Simulation summary

Calculations on interstitial As in beta-Ga2O3 [C2/m] (charge +5, no free-carrier scattering, 1e20 defects/cm³) with PBEsol (partly with r2SCAN force constants) + T-matrix and Boltzmann transport (remark: the same calculation in r2SCAN missed its lab check on dopants that give free carriers; the defect's scattering is probably a little low) yield an avg. phonon-defect scattering rate (ΔIFC only, f = 1.5 THz) of 30 ns⁻¹, an avg. phonon-defect scattering rate (ΔIFC only, f = 2 THz) of 230 ns⁻¹, an avg. phonon-defect scattering rate (ΔIFC only, f = 3 THz) of 210 ns⁻¹, an avg. phonon-defect scattering rate (ΔIFC only, f = 4 THz) of 260 ns⁻¹ and an avg. phonon-defect scattering rate (ΔIFC only, f = 6 THz) of 330 ns⁻¹.